DFT results

Compound & System & Theory & Remark & C_Q(⁶⁹Ga) [MHz] & N↑ − N↓ in the atom's Voronoi cell [electrons] \\
\hline
wurtzite GaN & Ir_i, charge +2, spin 1/2, about Cs symmetry, nucleus: Ga with 3 N at 1.86 to 2.08 Å and 1 Ir at 2.33 Å, 2.33 Å from the atom with the most spin, mean of 2 alike & r²SCAN on HSE06 geometries & this charge is never the stable one & 60.6 & 0.000 \\